Computed values

* Mg2MnWO6 (P21/c): r2SCAN+U formation energy -2.50 eV atom⁻¹
* trigonal beryllium titanium nitride BeTiN2 (No. 156): r2SCANh formation energy -1.46 eV atom⁻¹